Simulation summary

According to WC, Cs2AuBiBr6 [P4/mmm] (at 3 GPa) (remark: doubtful) has a density of states within about 0.2 eV of the Fermi level of 0.143 states/eV per atom.